Calculated properties

## WSe$_2$ containing 10^20.64 Ta atoms/cm³, grown at 900 °C and anion richness 0.6 (0 = anion-poor, 1 = anion-rich)
HSE06 defect energies with mass action results
remark: an upper limit
log10 of the compensating charge concentration in cm⁻³: 12

## Cu2O, doped with 10^18.5 cm⁻³ Li, grown at 690 °C with anion share 1
Our DFT code (r2SCAN) results
log10 of the compensating charge concentration in cm⁻³: 14.62

## WS2, doped with 10^19 cm⁻³ Nb, grown at 900 °C with anion share 0
VASP (PBEsol) results
remark: an upper limit
log10 of the compensating charge concentration in cm⁻³: 12

## BAs, doped with 10^18.75 cm⁻³ Be, grown at 900 °C with anion share 0.1
HSE (25% exact exchange, 33% in cubic BN) defect energies in mass action results
remark: an upper limit
log10 of the compensating charge concentration in cm⁻³: 12